{"formula": "VTaN", "sg": "No. 156", "case": "neutral nitrogen vacancy, 27-atom cell, from the pure elements", "xc": "PET-OMat-S (machine-learned potential)", "formation energy [eV]": 2.78}
{"formula": "Mg4Sn3", "sg": "Immm", "case": "neutral Sn interstitial, 35-atom cell, Mg-rich", "xc": "TM", "remark": "doubtful: it includes the strain energy of another functional's geometry", "formation energy [eV]": 1.66}
{"formula": "NbTiZr2N4", "sg": "No. 99", "case": "neutral nitrogen vacancy (next to 1 Ti and 5 Zr), 32-atom cell, from the pure elements", "xc": "PET-OMat-S (machine-learned potential)", "formation energy [eV]": 3.21}
{"formula": "SnGaZr4N2", "sg": "No. 187", "case": "neutral antisite zirconium on the gallium sublattice, 32-atom cell, from the pure elements", "xc": "HSE06", "remark": "doubtful: it includes the strain energy of another functional's geometry", "formation energy [eV]": 1.73}